First-principles data

| Crystal | Space group | Case | Method | Remark | Result |
|---|---|---|---|---|---|
| α-quartz SiO2 | P3221 | vacancy of Si, net spin 0 μB at charge 0 and 1 μB at charge -1, in a metastable form at charge 0 | HISS + one-dimensional multiphonon theory with HSE06 coupling | may be a broken-symmetry spin state; one charge is never the lowest (negative U); the carrier's state changes on the way, so the curve is extrapolated; the carrier changes its orbital on the way; one vibration describes it poorly; from an extrapolated curve; other routes probably dominate; such values missed their lab check badly, and real capture can be far faster | direct MPE electron capture cross section at 300 K (initial charge 0) 3.8e-20 cm² |
| shorted capacitor with a tetragonal BaTiO$_{3}$ (001) ferroelectric layer (P4mm) on SrRuO$_{3}$(001) with SrO termination and under Al(001) | - | thickness 17 cation planes, TiO$_{2}$ ending, SrRuO$_{3}$ (cubic perovskite) and Al (fcc) strained to fit the film, abrupt monodomain, downward polarization reached by spontaneous reversal of an initially upward one | RPBE on r²SCAN+rVV10 geometries | the same calculation in HSE06 missed its lab check; an electrode reconstructed; carriers spilled into the film in r2SCAN+rVV10, so barriers and fields reflect a pinned band edge, not the interface | electron Schottky barrier height with polarization pointing away from the interface -0.31 eV; electron SBH at the interface on the head side of the polarization vector 0.06 eV; hole barrier height for polarization directed away from the interface 2.22 eV; hole Schottky barrier height with polarization pointing toward the interface 1.86 eV |
| pristine (111) facet of Rh | - | ordered monolayer of the alcohol C12H26O (R-OH → RO* + ½ H2, R = dodecyl), molecular coverage 4.02 nm⁻², 1 per periodic cell | rev-vdW-DF2 | this kind of calculation missed its lab check; such changes were mostly too negative | work function difference (coated minus uncoated) -1.44 eV |
| amorphous mixed oxide of indium, gallium and zinc in the atomic proportions 1:4:1 | - | O atom (bonded to 2 Ga and 1 Zn; 3.91 Å from the defect) at an O vacancy holding one H (charge +1; as H on metal; the missing O was bonded to 2 Ga and 1 Zn; nearest metals Ga at 1.9 Å, Ga at 1.9 Å, Zn at 2.3 Å, Zn at 3.6 Å and Zn at 3.7 Å) | LAK on r²SCAN geometries | such values missed their lab check; a learned potential made the glass | ¹⁷O NMR quadrupolar coupling parameter C_Q 5.39 MHz |
| pristine (111) facet of Pd | - | ordered monolayer of the amine C10H6F17N (R-NH2 → RNH2*, R = 1H,1H,2H,2H-perfluorodecyl), molecular coverage 3.05 nm⁻², 1 per periodic cell | BEEF-vdW on rev-vdW-DF2 geometries | not checked against measurements; r2SCAN+rVV10's magnetism here may be an artefact | energy change per molecule on reaction of the gas with the uncoated surface (negative if energy is released) -1.23 eV; work function of the unfunctionalized surface 5.48 eV |
| the aqueous conversion of [VO(C2H6O7P2)(H2O)3] (distorted octahedral, doublet, ligand bound by 2 phosphoryl O, protonated at alcohol O and phosphoryl O ×2) to [VO(C2H6O7P2)(H2O)2] (octahedral, doublet, ligand bound by 1 alcohol OH and 2 phosphoryl O, protonated at coordinated alcohol O and phosphoryl O ×2) | - | balanced by liquid water; ligand, in any protonation state: 1-hydroxyethane-1,1-diphosphonate | ωB97M-V/SMD//B3LYP-D4 with no outer waters | not checked against measurements | Gibbs energy change under standard-state conditions at 25 °C -0.9 kJ/mol |
| dissociation of adsorbed N$_{2}$H$_{4}$ into NH$_{2}$NH* and H* on Ru(10$\bar{1}$5) bearing 2.2 trimethylenemethane per nm² | - | 1.35 nm² cell, tmm: trimethylenemethane | RPBE//rev-vdW-DF2 | the layer has a lower arrangement that the search missed; counts from the reactant's rearranged layer; the search may have missed a lower arrangement of the layer; any barrier to entering the layer is left out | transition-state energy relative to the gas-phase reactant -0.24 eV |
| monoclinic HfO$_{2}$ | - | pair made of a carbon-on-oxygen substitution and a vacancy on the oxygen sublattice, O sites with 4 Hf ligands, mean bond length 2.20 Å, and 3 Hf ligands, mean bond length 2.08 Å, net spin moment 1 μB when the charge is +3 and 0 μB when it is +2, metastable geometry at charge +3 | HISS | it has rearranged away from the named sites; one charge is never the lowest (negative U); the host also self-traps holes; such values missed their lab check | FWHM at 0 K of the luminescence from hole capture by a centre of charge +2 0.49 eV |
| amorphous oxide of In and Ga in the atomic ratio 3:1 | - | O atom (neighbours In at 2.10 Å (which has 5 O), In at 2.14 Å (5 O), In at 2.18 Å (5 O); 2.86 Å from the defect) at an O vacancy (charge +2; the missing O was bonded to 4 In; nearest metals In at 2.2 Å, In at 2.4 Å, In at 2.7 Å, In at 2.7 Å and In at 3.3 Å) | HSE06 on r²SCAN geometries | such values missed their lab check; a learned potential made the glass; includes a lasting rearrangement of the glass | ¹⁷O NMR quadrupolar coupling parameter C_Q 5.42 MHz; asymmetry parameter of the nuclear quadrupole interaction 0.38 |
| RuTi | Pm-3m | dissolved Nb, rich limits set by the pure elements or spontaneous vacancies, ignoring other compounds | optB86b-vdW on r²SCAN geometries | the same calculation in r2SCAN missed its lab check | equilibrium E$_{a}$ for Ti-vacancy-assisted diffusion from the ground-state site, Ru-rich 4.71 eV; equilibrium activation energy for diffusion by the Ti vacancy mechanism, relative to its most stable site (Ti-rich limit) 7.31 eV |
| amorphous oxide of Ga and Zn in the atomic ratio 2:1 | - | H atom (of a hydroxyl; nearest O at 1.008 and 1.60 Å; its O has Ga at 1.84 Å (which has 4 O), Ga at 1.93 Å (5 O)) at interstitial H (charge +1; as a hydroxyl; nearest metals Ga at 2.3 Å, Ga at 2.5 Å, Ga at 2.5 Å, Ga at 2.7 Å and Zn at 2.8 Å) | HSE06 on r²SCAN geometries | such values missed their lab check, which had only other elements; a learned potential made the glass; includes a lasting rearrangement of the glass | C_Q (e²qQ/h) of ²H 0.167 MHz; asymmetry parameter of the nuclear quadrupole interaction 0.16 |
| antipolar orthorhombic Pbca Hf$_{0.5}$Zr$_{0.5}$O$_{2}$ with a zinc cation fraction of 3.12% and a compensating oxygen-vacancy concentration of 1.56% of O sites | - | epitaxial constraint: polar phase (001), biaxial strain +2%, orientation of lowest energy for this phase, 1 SQS, Zr$_{16}$Hf$_{15}$ZnO$_{63}$ | r²SCAN+rVV10 | - | average effective coordination number of Zn 5.8; average bond length of Zn 2.162 Å; average effective coordination number of Hf 6.7; average bond length of Hf 2.139 Å; average effective coordination number of Zr 6.7; average bond length of Zr 2.160 Å |
| Al(C2H5)3 adsorbed on Al-terminated γ-TiAl(110) precovered with 17.5 Al per nm² | - | 1.37 nm² cell | optB88-vdW//rev-vdW-DF2 | the same calculation in rev-vdW-DF2 missed its lab check on clean surfaces | adsorption energy E$_{ads}$ (negative = bound) -1.17 eV |
| 5L MoSe$_{2}$ (AbA BcB AbA CaC AbA) | - | stacking sequence read from the bottom up, capital letters denote anions | r²SCAN+rVV10 | not checked against measurements | absolute Γ-point VBM position (referenced to the vacuum above) -5.216 eV; layer-projected weight of the valence band maximum (VBM) on layer 1 from the bottom 10 %; layer-projected weight of the valence band maximum (VBM) on layer 2 from the bottom 42 %; layer-projected weight of the valence band maximum (VBM) on layer 3 from the bottom 35 %; layer-projected weight of the valence band maximum (VBM) on layer 4 from the bottom 12 %; layer-projected weight of the valence band maximum (VBM) on layer 5 from the bottom 2 % |
| HfZrO$_{4}$ (hafnium zirconium oxide) | Pc | yttrium-on-hafnium substitution, polar orthorhombic phase, Hf and Zr in alternate (001) planes, charge 0, spin 1/2, about C1 symmetry, nucleus: O with 1 Hf at 2.02 Å, 1 Zr at 2.14 Å and 1 Y at 2.43 Å, 2.36 Å from the atom with the most spin | HSE06 | a lower, rearranged state exists; the defect's images may have set the spin's place | ¹⁷O HFC principal value A$_{ii}$ (lowest in magnitude) 13.5 MHz; ¹⁷O A-tensor eigenvalue of intermediate magnitude 14.5 MHz; ¹⁷O principal hyperfine coupling constant (largest in magnitude) -144 MHz; core spin-polarisation contribution to A$_{iso}$(¹⁷O) 45.4 MHz |
| 4H-SiC | P6$_{3}$mc | pair made of a phosphorus-on-silicon substitution and a vanadium-on-silicon substitution, 4H polytype, charge +1, spin 1/2, on the quasi-cubic site of Si and the quasi-cubic site of Si, about C1 symmetry, nucleus: V with 4 C at 1.95 to 2.00 Å, part of the defect and with the most spin | PBEsol on HSE06 geometries | not checked against measurements | ⁵¹V quadrupolar coupling constant -5.11 MHz |
| InP (F-43m) with Pb on 6.25% of the In sites (1.2×10²¹ cm⁻³) | - | periodic array of neutral dopants, at the undoped r2SCAN+rVV10 lattice, no spin-orbit coupling | HSE06 on r²SCAN geometries | not checked against measurements; its carriers are neither clearly free nor bound | VBM energy of the doped crystal relative to the pristine VBM, after alignment at the host cores -0.012 eV; spectral weight retained by the valence band edge 99 %; Pb share of the VB edge 1.3 %; difference in valence band edge energy between spin channels (minority minus majority) 0.054 eV |
| amorphous In-Ga-Zn oxide (In:Ga:Zn = 3:1:2) | - | O atom (bonded to 2 In and 1 Ga; 2.68 Å from the defect) at an O vacancy with one H 2.0 Å away (charge -1; as H on metal; the missing O was bonded to 3 In; the metals nearest to the vacant site are In at 1.7 Å, In at 1.7 Å, In at 2.2 Å, Ga at 3.6 Å and Ga at 3.6 Å) | LAK on r²SCAN geometries | such values missed their lab check; a learned potential made the glass; metals trap two of the electrons, and in HSE06 such forms are almost never as stable as charge +1 | ¹⁷O NMR quadrupolar coupling parameter C_Q 3.96 MHz |
| 4H polytype of SiC (P6₃mc) in which zinc occupies 1.56% of the silicon sites (7.6×10²⁰ dopants per cm³) | - | uncharged dopants in a regular array, each on a hexagonal site next to 4 carbon atoms, r2SCAN lattice as before doping, 3m symmetry at the dopant, SOC ignored | r2SCAN | not checked against measurements; another form is close in energy, and other methods may prefer it | v$_{VB}$/v$_{VB}$,0 after unfolding, at the one-hole-per-dopant energy 0.89; surviving spectral weight of the unfolded band (VB, at the energy for 1 hole/dopant) 65 %; Zn contribution to the valence band at the one-hole-per-dopant level 4.1 %; share of the band on the replaced atom before doping, valence band, at the level that one hole per dopant would reach 0.4 % |
| protolytic elimination of HF from WH$_{3}$(O)F + H$_{2}$ to form WH$_{4}$(O) in the gas phase | - | - | r²SCAN-D4//ωB97X-D3(BJ) | the same calculation in ωB97M-V missed its lab check on transition metals' reaction enthalpies | H(products) − H(reactants) at 298 K 200.3 kJ/mol |
| fluorinated bixbyite In2O3(111), with 10.1 F per nm² | - | etch step *InF3 + *O + HF(g) + H2O(g) → *InF3-F + *O-H + H2O(g) (HF splitting its H-F bond over InF3 and O, with H2O as the proton's relay), at a site with one In that starts bonded to O at 2.09, O at 2.17, O at 2.29, F at 2.11, F at 2.16 and F at 2.24 Å, 1.78 nm² cell | transition-state theory on r²SCAN+rVV10 | not checked against measurements; a higher saddle may lie on the way; a lower path may exist; a surface atom is also pulled from its site; the products lie above the transition state; the surface has many forms, and lower ones may exist | log10 k (k in s⁻¹, reaction from the adsorbed state, 25 °C) -7.9; log10 k (k in s⁻¹, reaction from the adsorbed state, 250 °C) 1.1; log10 k (k in s⁻¹, reaction from the adsorbed state, 600 °C) 5.9 |
| NbN | P-6m2 | Ir on Nb's site, rich limits set by the pure elements or spontaneous vacancies, ignoring other compounds | r2SCAN | not checked against measurements | solution energy of Ir under Nb-rich conditions, relative to bulk Ir 4.72 eV; solution energy of Ir under N-rich conditions, relative to bulk Ir 2.06 eV |
| gaseous MoCl(NCMe)2⁺ | - | quintet, rearranged, cation of: bis(acetonitrile)chloromolybdenum | PBE0-D3(BJ)//ωB97X-D3(BJ) | - | ΔE$_{elec}$(triplet − quintet) 0.39 eV |
| amorphous oxide of In and Ga in the atomic ratio 1:2 | - | O atom (bonded to 1 In and 2 Ga; 2.92 Å from the defect) at an O vacancy (charge +2; the missing O was bonded to 2 In and 1 Ga; nearest metals Ga at 2.2 Å, In at 2.5 Å, Ga at 2.5 Å, In at 2.9 Å and In at 3.5 Å) | LAK on r²SCAN geometries | such values missed their lab check; a learned potential made the glass | ¹⁷O NMR quadrupolar coupling parameter C_Q 5.51 MHz |